Computed values

TiCo2Pt (P4/mmm), neutral Co-on-Pt antisite, 32-atom cell
functional: r2SCAN
density of states within about 0.4 eV of the Fermi level: 0.609 states/eV per atom
spin polarisation near the Fermi level: -81.89 %
net spin moment of the cell: 15.44 μB
largest spin moment on one atom: 1.555 μB

S5 Ta1 Te3 W3 (Pm), Se dopant on a S site (SeS) (site 2 of 5), 1 of 10 replaced
functional: rVV10
density of states within about 0.4 eV of the Fermi level: 0.369 states/eV per atom